Computed values

ordered Ta0.5Nb0.5Al3(010) (space group C2/m), 5.8-Å-thick slab by PBE → density of states within about 0.2 eV of the Fermi level 0.697 states/eV per atom
NaAgLi2H8N4 (space group C2) by PBEsol → density 2.256 g/cm³, mean distance to the nearest neighbour 1.308 Å, lattice constant a 7.751 Å, lattice constant b 10.18 Å, lattice constant c 5.370 Å, β of the conventional cell 133.5 °